First-principles data

Within PET-OMat-S (machine-learned potential), monoclinic Pt2Ni3(1 0 0) surface in C2/m, monoclinic (3.7 Å slab) is found to have a surface energy per unit area of 2.14 J/m^2.